zinc-blende ZnS (F-43m), La on the Zn site by HSE06 (remark: this charge state isn't settled) -> La–S nearest-neighbour bond length for charge +1 2.65 Å, off-centre displacement of the La atom at charge +1 0.27 Å